- Mn3PdTe4 [C2/m], Li_Mn (next to 2 Mn and 6 Te), 1-in-12 replacement: DFT (PBE) density of states within about 0.4 eV of the Fermi level 0.498 states/eV per atom, spin polarisation near the Fermi level 15.33 %, net spin moment of the cell 18.55 μB, largest spin moment on one atom 3.883 μB
- MoRe3S3Se2Te3 [Cm]: DFT (PBE) density of states within about 0.4 eV of the Fermi level 0.378 states/eV per atom